Computed values

MoCoNi2 [Cmcm], (001) surface, 8.3 Å film / PBEsol / density of states within about 0.2 eV of the Fermi level: 0.857 states/eV per atom
MgNiN [P4/mmm], (110) surface, 11.0 Å film / HSE06 (remark: doubtful: it includes the strain energy of another functional's geometry) / surface energy: 0.80 J/m2